crystal & space group & case & method & remark & result \\
\hline
HfSnO4 & Pmmm & La substituting for Hf (site 2 of 2), 1 in 4 & r²SCANh & - & calculated energy gap between occupied and unoccupied states 0.000 eV \\
cadmium oxide & I4/mcm & Cl(O) defect, 1 out of 16 & TM & - & calculated energy gap between occupied and unoccupied states 0.000 eV \\
Al3NPAs & P1 & - & DFT-HSE06 & - & calculated energy gap between occupied and unoccupied states 0.140 eV \\
Ag6GeSO8 & I41/amd & Mo(Ag) defect (5-fold site), 1 out of 12 & EV93 & - & calculated energy gap between occupied and unoccupied states 0.000 eV \\
Mg2SiO4 & P-3m1 & Fe substituting for Si, 1 in 6 & DFT-PBEsol & doubtful: the run may have ended in a false, metastable or unconverged electronic or spin state & calculated energy gap between occupied and unoccupied states 0.000 eV \\
TaCl3Br & Immm & neutral V(Cl) defect (1-fold site), supercell size: 30 atoms & PBE0 & - & calculated energy gap between occupied and unoccupied states 1.594 eV; net spin magnetization integrated over the cell 1 μB; maximum atom-resolved spin moment 0.362 μB \\
NaAuI4O12 & P1 & Ge substituting for I (site 2 of 4), 1 in 8 & vdW-DF2 & - & calculated energy gap between occupied and unoccupied states 0.360 eV \\
In8As7Sb & P-4m2 & Si(In) defect (next to 3 As and 1 Sb), 1 out of 16 & DFT-HSE06 & - & calculated energy gap between occupied and unoccupied states 0.000 eV \\